We ran DFT (r2SCAN) on IrNi3Y2Si4 (space group P-4m2, no. 115) and found that its number of 4d electrons per yttrium atom in filled states is 2.3, its occupied Y 4d band center relative to the Fermi level is -3.04 eV, its number of 3d electrons per nickel atom in filled states is 8.9, its occupied Ni 3d band center relative to the Fermi level is -2.60 eV, its number of 5d electrons per iridium atom in filled states is 8.1 and its occupied Ir 5d band center relative to the Fermi level is -3.74 eV.
We ran r2SCAN+rVV10 on VSI (space group P21/m) and found that its bare plasma frequency ωpl is 1.39 eV, its √⟨v_F²⟩ is 2.69 ×10⁵ m/s, its ρ·λ is 70.4 ×10⁻¹⁶ Ω m², its ħω_p,min is 0.83 eV, its maximum plasma frequency is 1.72 eV and its product of bulk resistivity and mean free path (ρ0λ) along the optimal axis is 48.6 ×10⁻¹⁶ Ω m².
We ran r2SCAN+SOC on Hf2ON2 (space group Cc, no. 9) and found that its r2SCAN+SOC band gap is 2.77 eV.
We ran DFT (r2SCAN) on Al2GaPt4La (space group R-3m, no. 166) and found that its density of states at the Fermi level is 0.24 per eV per atom.
When Gd2Hf2O7 (space group C2/m) is calculated with DFT (r2SCAN), the electron DOS mass mde is 0.55 m_0, the effective density of states in the conduction band at 300 K is 1e+19 cm⁻³, the energy difference from the first conduction band to the next with the same spin is 0.52 eV, the effective mass of holes is 2.2 m_0, the valence band DOS mass is 3.1 m_0 and the effective density of states in the valence band at 300 K is 1.3e+20 cm⁻³.
We ran DFT (r2SCAN) on Nd3Ba3NaSi6O20 (space group Ama2, no. 40) and found that its shortest Si–O bond length is 1.59 Å, its shortest Nd–O bond length is 2.33 Å, its shortest Na–O bond length is 2.39 Å and its shortest Ba–O bond length is 2.62 Å.
We ran DFT (r2SCAN) on Sn3Pt4YSr2 (space group P-4m2, no. 115) and found that its CIE 1976 lightness is 76, its a* is -1, its b* coordinate in CIELAB colour space is 8 and its C* is 8.
We ran DFT (r2SCAN) on Bi2In8Ag (space group C2/m, no. 12) and found that its principal EFG component Vzz at the Ag site is -5.79 ×10²¹ V/m², its ηQ(Ag) is 0.93, its principal EFG component Vzz at the Bi site is 22.9 ×10²¹ V/m², its ηQ(Bi) is 0.16, its absolute value of eQV_zz/h at the bismuth nucleus is 234 MHz and its highest NQR transition frequency for Bi is 38.9 MHz.